Computed values

monoclinic HfO₂ [P2₁/c], N_O-Nb_Hf pair, charge 0, on the O site with 4 Hf at 2.14 to 2.25 Å, atom: Nb with 1 N at 1.94 Å and 6 O at 1.98 to 2.24 Å, part of the defect / r2SCAN ΔSCF (remark: such values missed their lab check, which had only other elements) / ΔEB(Nb 3d) relative to Nb_Hf (q = +1) -0.98 eV / Nb 3d BE shift due to initial-state effects, relative to the Nb-on-Hf defect at q = +1 -0.88 eV / final-state screening term in ΔEB(Nb 3d) relative to Nb_Hf(q = +1) -0.10 eV